Computed values

amorphous In-Zn oxide (In:Zn = 2:1), O atom (neighbours In at 2.07 Å (which has 5 O), In at 2.10 Å (5 O), In at 2.13 Å (5 O); 2.63 Å from the defect) at an O vacancy (charge 0; the missing O was bonded to 3 In and 1 Zn; nearest metals In at 1.6 Å, In at 2.1 Å, In at 2.4 Å, Zn at 2.7 Å and In at 3.7 Å), 1 eV broadening, energy scale calibrated to ZnO's measured peak by r2SCAN with half a core hole (remark: such values missed their lab check; a learned potential made the glass; it may ionize in a larger cell) → 5th peak energy in O K-XANES (of 6 peaks) 543.8 eV, 6th peak energy in O K-XANES (of 6 peaks) 546.7 eV
amorphous Ga2O3, O atom (neighbours Ga at 1.91 Å (which has 5 O), Ga at 1.93 Å (5 O), Ga at 1.94 Å (5 O)), defect-free, quenched sample 5, 1 eV broadening, energy scale calibrated to ZnO's measured peak by r2SCAN with half a core hole (remark: such values missed their lab check; a learned potential made the glass) → 5th peak energy in O K-XANES (of 5 peaks) 546.9 eV
amorphous In-Ga-Zn-O (In:Ga:Zn = 1:4:1), O atom (neighbours Ga at 1.83 Å (which has 5 O), Ga at 1.85 Å (5 O), In at 2.35 Å (7 O)), no defects, quench #5, broadening = 1 eV, energy calibrated to expt. ZnO peak by r2SCAN with half a core hole (remark: such values missed their lab check; a learned potential made the glass) → 5th peak energy in O K-XANES (of 5 peaks) 546.6 eV
a-InGaO (In:Ga = 1:1), O atom (neighbours In at 2.04 Å (which has 5 O), In at 2.05 Å (6 O), In at 2.16 Å (5 O)), no defects, quench #6, broadening = 1 eV, energy calibrated to expt. ZnO peak by LAK with a full core hole on r2SCAN geometries (remark: such values missed their lab check; a learned potential made the glass) → 5th peak energy in O K-XANES (of 5 peaks) 547.0 eV